First-principles data

Compound; Symmetry; Case; Method; Remark; Result
Sn₂WNb₅; #115; -; HSE06; -; average DOS within approximately ±0.2 eV of the Fermi level 0.770 states/eV per atom
InSe; I4/mmm; -; GAM; -; "average DOS within approximately ±0.2 eV of the Fermi level 0.286 states/eV per atom; mean carrier speed at the Fermi energy 3.123 10⁵ m/s"
ordered Cs₀.₅Na₀.₅CdSb; #164; -; WC; -; lowest optical phonon frequency at Γ (imaginary shown as negative) 46.56 1/cm
NaSrLaBr6; P3; -; PBEsol; doubtful; CBM effective mass 6.15 m_e
RhBa₄AsCl₂; #10; -; WC; -; volume 33 Å3/atom
ordered W₀.₇₅Mo₀.₂₅; #225; -; HSE06; -; mean carrier speed at the Fermi energy 5.612 10⁵ m/s
HfAg₂Cs₂Se₃S; #1; -; r2SCAN; -; "maximum phonon frequency at Γ (simulation cell) 351.0 1/cm; ΔE_mix vs. C222 Cs₂Ag₂HfSe₄ and C222 Cs₂Ag₂HfS₄ 0.538 meV per atom"
La3SbBiAs; C2/c; -; PBEsol; without LO-TO splitting; highest Γ-point phonon frequency 149 1/cm
MgK₂SiS₄; #121; -; r2SCAN+D3(BJ)-ATM; -; calculated band gap 4.3 eV
rutile SnO₂; -; +1.2% shear strain between [001] and [110]; HISS; -; lowest optical phonon frequency at Γ (imaginary shown as negative) 139.8 1/cm
MoTa₄Ti; #12; -; r2SCAN+D3(BJ)-ATM+SOC; -; volume 17 Å3/atom
ordered AlP₀.₅As₀.₂₅Sb₀.₂₅; #38; +0.75% biaxial strain in the (001) plane; r2SCAN; -; volume 23 Å3/atom
SnZrScC; #186; -; PBEsol; -; "lowest optical phonon frequency at Γ (imaginary shown as negative) 62.02 1/cm; basal-plane ρe-ph at 300 K 10.46 μΩ cm; c-axis electron-phonon resistivity at 300 K 149.5 μΩ cm; dimensionless electron–phonon coupling λel-ph 0.178; electron mean free path at 300 K 14.78 nm"
NbS₂; #166; at 1 GPa; BEEF-vdW; -; volume 20 Å3/atom
Fe₅As; #65; -; r2SCAN; doubtful: it relaxed to a cell whose proportions differ from the given one's by over 8%; lowest optical phonon frequency at Γ (imaginary shown as negative) 96.60 1/cm
Nb6PtAl; Pm-3; -; AM05; -; formation energy -0.3 eV per atom
Al₄InCuY; #123; -; MS-B86bl; -; formation energy -0.2 eV per atom
InMg₉Si₂; #123; -; SevenNet-0 (machine-learned potential); -; lowest optical phonon frequency at Γ (imaginary shown as negative) 47.71 1/cm
Cs2LiGaCl6; P-3m1; -; r2SCAN; -; "lowest optical phonon frequency at Γ (imaginary shown as negative) 40.14 1/cm; ε∞ (isotropic average) 2.784; long-wavelength refractive index n∞ averaged over polarisation directions 1.669; birefringence (ne − no) 0.005"
K2SbBr5; C2; -; r2SCAN; -; volume 43 Å3/atom
Mo2CuAl9; P312; -; MS-PBEl; -; formation energy -0.2 eV per atom
NaSe; Cmce; -; PBEsol; -; calculated band gap 0.9 eV
ordered Cs₀.₇₅Rb₀.₂₅CaAs₀.₅Sb₀.₅; #107; -; r2SCAN+SOC; -; CBM effective mass 0.26 m_e
RhFeBaP₂; #119; +0.5% uniaxial strain along [001]; PBEsol; without LO-TO splitting; highest Γ-point phonon frequency 405 1/cm